{"formula": "mercuric sulfide", "sg": "P4_2/mnm", "case": "Hg-site In (In_Hg), 1 out of 16", "xc": "hybrid DFT (HSE06)", "remark": "doubtful: it includes the strain energy of another functional's geometry", "substitution energy [eV]": -0.53}
{"formula": "AlIr2Mo", "sg": "P4/mmm", "case": "Ir-site Ag (Ag_Ir), 1 out of 16", "xc": "DFT (PBEsol)", "density of states within about 0.4 eV of the Fermi level [states/eV per atom]": 0.419}
{"formula": "(100) Ca2Mg5Y surface", "sg": "I4/mmm", "case": "t_film = 10.7 Å", "xc": "r2SCAN+D3(BJ)-ATM", "surface energy [J/m²]": 0.84}
{"formula": "(110) CoRuTaZn surface", "sg": "F-43m", "case": "t_film = 12.7 Å", "xc": "DFT (PBEsol)", "density of states within about 0.2 eV of the Fermi level [states/eV per atom]": 0.538}
{"formula": "(100) CoInNiSb surface", "sg": "P2_1", "case": "t_film = 19.4 Å", "xc": "DFT (r2SCAN)", "density of states within about 0.2 eV of the Fermi level [states/eV per atom]": 0.605}
{"formula": "InMgNi2", "sg": "P6_3/mmc", "xc": "PET-OMat-S (machine-learned potential)", "elastic constant C44 [GPa]": 30.52, "Poisson's ratio (Hill average)": 0.320, "longitudinal speed of sound in a polycrystal [km/s]": 4.757, "transverse speed of sound in a polycrystal [km/s]": 2.448, "elastic Debye temperature [K]": 327.9}
{"formula": "WSnF5", "sg": "C2/c", "xc": "DFT (PBEsol)", "volume [Å³ per atom]": 15.1}
{"formula": "CaCr2B6", "sg": "Immm", "case": "neutral Ca-on-Cr antisite, 27-atom cell, from the pure elements", "xc": "hybrid DFT (HSE06)", "remark": "doubtful: it includes the strain energy of another functional's geometry", "formation energy [eV]": 4.62}
{"formula": "Al2PtSr", "sg": "R-3m", "xc": "DFT (r2SCAN)", "volume [Å³ per atom]": 23.0}
{"formula": "(10-10) AsCrRh surface", "sg": "P-62m", "case": "t_film = 5.5 Å", "xc": "DFT (PBEsol)", "remark": "not the ground state", "density of states within about 0.2 eV of the Fermi level [states/eV per atom]": 0.839, "spin polarisation near the Fermi level [%]": 32.64, "largest spin moment on one atom [μB]": 3.255}
{"formula": "(100) PtTa surface", "sg": "Pmma", "case": "t_film = 11.5 Å", "xc": "DFT (PBEsol)", "surface energy [J/m²]": 2.53}
{"formula": "ordered Ba0.5Sr0.25Ca0.25Se0.75S0.25", "sg": "P1", "xc": "hybrid DFT (HSE06)", "hole mass (harmonic mean over directions) [m_e]": 0.484}